Calculated properties

When a Zn atom (bonded to 4 O; 2.87 Å from the defect) at an O vacancy holding two H (charge 0; as two H on metals; the missing O was bonded to 2 Ga and 1 Zn; nearest metals Ga at 1.8 Å, Ga at 1.9 Å, Zn at 2.4 Å, Zn at 2.6 Å and Ga at 3.4 Å) in amorphous Ga-Zn oxide (Ga:Zn = 1:1) is calculated with r2SCAN (remark: such values missed their lab check; a learned potential made the glass; includes a lasting rearrangement of the glass; the sign means little, as η is near 1), the ⁶⁷Zn NQCC (C_Q) is -36.4 MHz and the quadrupolar asymmetry is 1.

We ran RPBE on rescaled r2SCAN geometries on a free-standing 1.13 nm thick (112) film of NbAs in I41md (10 atomic layers, unlike faces with the top one Nb-terminated, with 3.2 H atoms/nm² adsorbed in an ordered layer on the top face) (remark: this method missed its lab check on elements' work functions) and found that its electron work function W, mean of the top and bottom sides is 4.08 eV.

We ran LAK on r2SCAN geometries on a Ga atom (bonded to 4 O; to 5 O without the defect; 2.02 Å from the defect) at an O vacancy (charge 0; the missing O was bonded to 1 In and 2 Ga; nearest metals Ga at 1.3 Å, In at 1.9 Å, Ga at 2.0 Å, Zn at 3.3 Å and Ga at 3.4 Å) in amorphous oxide with a metal composition of In:Ga:Zn = 1:4:1 (remark: such values missed their lab check; a learned potential made the glass) and found that its NQCC C_Q for Ga-71 is -22.4 MHz.

We ran ωB97M-V//ωB97X-D3(BJ) on the gas-phase dissociation Cu(OH)(iPr-amd) → Cu(OH) + iPr-amd (iPr-amd: N,N'-diisopropylacetamidinato) (remark: not checked against measurements) and found that its D_0 is 2.76 eV.